Calculations on the C_N-C_N associate in wurtzite AlN (#186) (charge +1, spin 1/2, about Cs symmetry, nucleus: Al with 2 N at 1.82 Å and 2 C at 1.87 to 1.97 Å, 1.87 Å from the atom with the most spin) with r2SCAN on HSE06 geometries (remark: this charge is never the stable one) yield a quadrupole coupling eQVzz/h of ²⁷Al of 15.7 MHz and a net spin on the atom (in its Voronoi cell) of -0.003 electrons.
Calculations on the Si(111) surface, reconstructed (2×2) with adatoms and rest atoms and initially bare, after adsorbing 7.8 HBr per square nanometre (1.53 nm² supercell) with r2SCAN+rVV10 (remark: a rebuilt layer, which a real surface needn't reach) yield a mean Bader charge before the modification (surface Si bonded to 1 H of the added atoms) of 0.09 e, a mean length of the intact back bonds to Si before the modification (surface Si bonded to 1 H of the added atoms) of 2.386 Å and a mean length of the intact back bonds to Si after the modification (surface Si bonded to 1 H of the added atoms) of 2.348 Å.
With HSE06-D3(BJ)//r2SCAN+rVV10, we obtain for the reaction O-H* + GaMe2(OiPr) → O-GaMe(OiPr)* + CH4 (first ligand exchange) on hydroxyl-terminated β-Ga₂O₃(010), 5.8 terminal OH and 5.8 bridging OH per nm² (1.37 nm² supercell) (remark: not checked against measurements) an adsorption energy before reaction (negative if bound) of -1.95 eV and a reaction energy (from the separated reactants to the separated products, at the best site found) of -2.68 eV.
With r2SCAN+rVV10, we obtain for a single Au adatom on monolayer h-BN under 3% of biaxial tension (remark: this method missed its lab check on metal adatoms) an adsorption energy from the free atom (negative if bound) of -0.598 eV.
With r2SCAN meta-GGA, we obtain for an In atom (with a share of the trapped electrons; neighbours O at 2.27, 2.29, 2.31 and 2.42 Å; nearest metal Ga at 2.85 Å; 1.67 Å from the defect) at an O vacancy holding one H (charge -1; as H on metal; the missing O was bonded to 1 In, 1 Ga and 1 Zn; nearest metals In at 1.7 Å, Ga at 1.8 Å, Ga at 2.7 Å, Ga at 3.1 Å and In at 3.7 Å) in amorphous In-Ga-Zn-O (In:Ga:Zn = 3:2:1) (remark: not checked against measurements; a learned potential made the glass; metals trap two of the electrons, and in HSE06 such forms are almost never as stable as charge +1; includes a lasting rearrangement of the glass; without the cell's charged background, about 0.2 eV higher per unit of positive charge; with the core hole its sign may differ) an initial-state In 1s binding-energy shift (relative to its element's mean in the defect-free film) of 0.45 eV and an initial-state In 1s binding-energy shift (relative to the same atom without the defect) of 0.19 eV.
Calculations on a Si dangling bond (backed by three O) with added NH2 near the interface of nitrided SiO2 on Si(001) (5.9 Å into the amorphous SiO2 from interface 1) with r2SCAN meta-GGA (remark: one site in one model; the site was built around H, so may be tight; a lower structure may be missing; not checked against measurements) yield a passivation reaction energy (negative if exothermic) exchanging atoms with N2 molecules and H2 molecules (Fermi level at mid-gap of Si) of -2.70 eV and a passivation reaction energy (negative if exothermic) from NH3, releasing 1/2 H2 (Fermi level at mid-gap of Si) of -1.71 eV.
With r2SCAN meta-GGA, we obtain for Al on Y's site next to Si on Y's site in cubic Y2O3 (Ia-3) (charge +1, C1 symmetry, local vibrational mode: the 4th highest of 5, mainly a stretch of O-Si) a share of the mode's kinetic energy (on an O 1.69 Å from the defect's Si, the highest in share of 3 such) of 0.50, a share of the mode's kinetic energy (on the defect's Si) of 0.18, a share of the mode's kinetic energy (on an O 1.66 Å from the defect's Si) of 0.16, a share of the mode's kinetic energy (on an O 1.69 Å from the defect's Si, the 2nd highest in share of 3 such) of 0.07 and a share of the mode's kinetic energy (on an O 1.69 Å from the defect's Si, the 3rd highest in share of 3 such) of 0.04.
With TASK on r2SCAN geometries, we obtain for P6_3mc AlN with a substitutional Se_N concentration of 6.7×10²⁰ cm⁻³ (1.39% of N sites) (neutral dopants repeated periodically, r2SCAN lattice constants of the undoped host, site symmetry m (C_s), SOC neglected) (remark: not checked against measurements) a band velocity relative to the undoped band's (corrected for the array's band folding, conduction band, at the level that one electron per dopant would reach) of 0.89, a spectral weight kept by the unfolded band (conduction band, at the level that one electron per dopant would reach) of 76 %, a share of the band on Se (conduction band, at the level that one electron per dopant would reach) of 1.2 % and a share of the band on the replaced atom before doping (conduction band, at the level that one electron per dopant would reach) of 0.8 %.
With r2SCAN meta-GGA, we obtain for Hg_Ti in tetragonal SrTiO₃ (#140) (μ_tot(q = 0) = 0 μB, μ_tot(q = -1) = 1 μB, q = 0 in a metastable atomic configuration) (remark: one charge is never the lowest (negative U); depends on the cell's size; may include a distortion of the host itself; such values missed their lab check) a relaxation energy (charge 0, from the geometry of charge -1) of 0.78 eV, a Huang Rhys factor (charge 0, from the geometry of charge -1) of 17, an effective phonon energy (charge 0, along the 0/-1 configuration coordinate) of 34 meV, a relaxation energy (charge -1, from the geometry of charge 0) of 1.00 eV, a Huang Rhys factor (charge -1, from the geometry of charge 0) of 22 and an effective phonon energy (charge -1, along the 0/-1 configuration coordinate) of 37 meV.
Calculations on a single Co adatom on β-Si3N4(10-10) with 4.5 NH2 and 4.5 NH per nm² (unreacted with the surface) with DFT (PBEsol) (remark: the same calculation in r2SCAN+rVV10 missed its lab check; may include a change of the surface itself) yield a binding energy against the free atom (positive if bound) of 1.28 eV.
With r2SCAN meta-GGA, we obtain for a Ga atom (bonded to 4 O; 3.80 Å from the defect) at an O vacancy holding one H (charge -1; as H on metal; the missing O was bonded to 1 In and 2 Zn; nearest metals Zn at 1.2 Å, In at 1.8 Å, Zn at 2.0 Å, Zn at 3.2 Å and Zn at 3.3 Å) in amorphous In-Ga-Zn-O (In:Ga:Zn = 2:1:3) (remark: such values missed their lab check; a learned potential made the glass; it may ionize in a larger cell; metals trap two of the electrons, and in HSE06 such forms are almost never as stable as charge +1) a quadrupole coupling C_Q of ⁷¹Ga of -12.1 MHz and a field-gradient asymmetry η of 0.61.
Calculations on the Si_Hf-Sn_Hf associate in m-HfO₂ (charge +1, spin 1/2, about C1 symmetry, nucleus: Si with 4 O at 1.64 to 1.67 Å, part of the defect, 2.84 Å from the atom with the most spin) with HSE06 hybrid DFT (remark: the isotropic part lacks core polarization) yield a principal ²⁹Si hyperfine value (smallest in size) of 14.9 MHz, a principal ²⁹Si hyperfine value (middle in size) of 16.3 MHz and a principal ²⁹Si hyperfine value (largest in size) of 17.2 MHz.